Computed values

amorphous InGaZnO₄ (a-InGaZnO₄), In atom (with a share of the trapped electrons; neighbours O at 2.12, 2.13, 2.21 and 2.27 Å; nearest metal In at 2.83 Å; 1.78 Å from the defect) at an O vacancy holding one H (charge -1; as H on metal; the missing O was bonded to 3 In and 1 Ga; nearest metals In at 1.6 Å, In at 1.8 Å, In at 2.2 Å, Zn at 3.5 Å and Ga at 3.6 Å) by DFT (r2SCAN) (remark: such values missed their lab check, which had only other elements; a learned potential made the glass; metals trap two of the electrons, and in HSE06 such forms are almost never as stable as charge +1) -> ¹¹⁵In quadrupolar coupling constant C_Q -133 MHz, quadrupolar asymmetry 0.71
OH/H-terminated AlN(101̄0), with one OH per surface Al and one H per surface N, reaction O-H* + MoO2Cl2 → O-MoO2Cl* + HCl (first ligand exchange), slab model with a 0.93 nm² lateral cell by RPBE//r2SCAN+rVV10 (remark: r2SCAN+rVV10 missed its lab check on barriers) -> forward reaction barrier from the adsorbed state 0.79 eV, saddle-point energy relative to the separated reactants 0.83 eV, reverse activation energy from the adsorbed products 0.35 eV, energetic span of the reaction path, desorption included (largest rise from any state to a later one) 0.83 eV
Ag(111) with a terrace Cl coverage of 0.9 nm⁻², etch step *Ag + *Cl → AgCl(g) (the Ag is an adatom, and takes Cl from the terrace), periodic surface cell, 1.15 nm² in area by r2SCAN+rVV10 (remark: the saddle may be that of another motion) -> silver-chlorine distance in the transition-state geometry, for the bond that forms 3.53 angstrom, length of the shortest of 3 scissile Ag-Cl bonds in the transition-state geometry 2.58 angstrom, length of the longest of 3 scissile Ag-Cl bonds in the transition-state geometry 3.27 angstrom, lower bound on ν‡, the imaginary frequency at the saddle point 54 cm^-1
amorphous oxide of Ga and Zn in the atomic ratio 5:1, Ga atom (bonded to 4 O; 3.54 Å from the defect) at an O vacancy (charge +2; the missing O was bonded to 3 Ga; nearest metals Ga at 2.3 Å, Ga at 2.3 Å, Ga at 2.6 Å, Ga at 2.8 Å and Ga at 3.5 Å) by LAK on r2SCAN geometries (remark: such values missed their lab check; a learned potential made the glass) -> ⁷¹Ga quadrupolar coupling constant C_Q -15.9 MHz